Q: What does r²SCAN give for an O atom (bonded to 3 Ga and 1 Zn; 2.62 Å from the defect) at interstitial H (charge -1; as H on metal; nearest metals Ga at 1.5 Å, Zn at 2.2 Å, Ga at 2.7 Å, Ga at 3.0 Å and Ga at 3.3 Å) in amorphous Ga-Zn oxide (Ga:Zn = 5:1) (remark: not checked against measurements; a learned potential made the glass; usually not the lowest form at this charge; includes a lasting rearrangement of the glass; without the cell's charged background, about 0.2 eV higher per unit of positive charge; with the core hole its sign may differ)?
A: The initial-state O 1s binding-energy shift (relative to its element's mean in the defect-free film) is 0.03 eV and the initial-state O 1s binding-energy shift (relative to the same atom without the defect) is 0.09 eV.

Task: estimate the r²SCAN result for an O atom (bonded to 1 Ga and 3 Zn; 3.77 Å from the defect) at an O vacancy holding one H (charge +1; as H on metal; the missing O was bonded to 1 Ga and 3 Zn; nearest metals Zn at 1.6 Å, Ga at 2.3 Å, Zn at 2.5 Å, Ga at 3.0 Å and Zn at 3.2 Å) in amorphous In-Ga-Zn oxide (In:Ga:Zn = 1:3:6) (remark: not checked against measurements; a learned potential made the glass; without the cell's charged background, about 0.2 eV higher per unit of positive charge; with the core hole its sign may differ).
Answer: initial-state O 1s binding-energy shift (relative to its element's mean in the defect-free film) 0.86 eV and initial-state O 1s binding-energy shift (relative to the same atom without the defect) 0.20 eV

Q: What does r²SCAN give for an O atom (bonded to 1 In and 3 Zn; 2.16 Å from the defect) at an O vacancy with one H 2.6 Å away (charge -1; as H on metal; the missing O was bonded to 3 In and 1 Zn; the metals nearest to the vacant site are In at 1.8 Å, Zn at 2.3 Å, In at 2.3 Å, In at 2.6 Å and Zn at 2.8 Å) in amorphous phase of In-Ga-Zn-O with 2:1:3 cation stoichiometry (remark: not checked against measurements; a learned potential made the glass; it may ionize in a larger cell; metals trap two of the electrons, and in HSE06 such forms are almost never as stable as charge +1; without the cell's charged background, about 0.2 eV higher per unit of positive charge; with the core hole its sign may differ)?
A: The initial-state O 1s binding-energy shift (relative to its element's mean in the defect-free film) is -0.18 eV and the initial-state O 1s binding-energy shift (relative to the same atom without the defect) is 0.57 eV.

Q: What does r²SCAN give for an O atom (bonded to 1 In, 1 Ga and 1 Zn; 3.14 Å from the defect) at interstitial H (charge +1; as a hydroxyl; nearest metals Ga at 2.5 Å, In at 2.7 Å, Zn at 2.7 Å, Zn at 2.7 Å and Zn at 2.9 Å) in amorphous phase of In-Ga-Zn-O with 1:1:2 cation stoichiometry (remark: not checked against measurements; a learned potential made the glass; without the cell's charged background, about 0.2 eV higher per unit of positive charge; with the core hole its sign may differ)?
A: The initial-state O 1s binding-energy shift (relative to its element's mean in the defect-free film) is 0.21 eV and the initial-state O 1s binding-energy shift (relative to the same atom without the defect) is 0.12 eV.